Simulation summary

With r2SCAN+rVV10, from the elastic constants, we obtain for RbCdSb (P-6m2) a polycrystalline longitudinal sound velocity of 3.11 km/s, a polycrystalline shear wave velocity vs of 1.82 km/s and a Debye temperature θD calculated from elastic constants of 173 K.
With r2SCANh, we obtain for BaCuSc(CN2)3 (P63) a formation energy per atom of -0.64 eV atom⁻¹.
Calculations on Na2CrS2 (Ibam) with DFT-r2SCAN yield a formation energy per atom of -1.08 eV atom⁻¹.
With r2SCAN+rVV10, we obtain for TcCl4 (I4/mmm) a max. atomic moment of 2.01 Bohr magnetons, a net magnetization of 0.30 T, a magnitude of the spin polarization at the Fermi level of 96 % and a min(E_non-FM) − EFM of 12.9 meV per magnetic atom.
With r2SCAN+U, we obtain for Sm2MnSbO7 (Imma) a formation energy per atom of -2.83 eV atom⁻¹.
Calculations on Yb2GaTaO6 (P21/c) with DFT-PBE yield a total magnetic moment per atom of 0.00 μB per atom.
Experiment gives Mg2Sn (Fm-3m) a density of 3.592 g/cm³. With DFT-PBE, we obtain for antifluorite Mg2Sn (Fm-3m) a mass density of 3.51 g/cc, an energy relative to competing phases of -19 meV/atom, an E_coh of 2.25 eV atom⁻¹ and a DOS at the Fermi level of 0.09 per eV per atom.
With r2SCAN+rVV10, we obtain for LiBaSrPt3 (R3m) a V/N of 20.3 Å3/atom.
With DFT-r2SCAN, we obtain for NaTaO2 (P63/mmc) a mass density of 9.05 g/cc, an energy relative to competing phases of -24 meV/atom and an E_coh of 6.12 eV atom⁻¹.
With r2SCAN+rVV10, we obtain for Rb2AgSbI6 (P-3) a formation energy per atom of -0.88 eV atom⁻¹.
With DFT-r2SCAN, we obtain for LiMn2O3(OH)3 (Cm) a mass density of 3.63 g/cc and an E_coh of 4.39 eV atom⁻¹.
Calculations on CsMnFeF6 (Imma) with r2SCAN+U yield a mass density of 3.98 g/cc.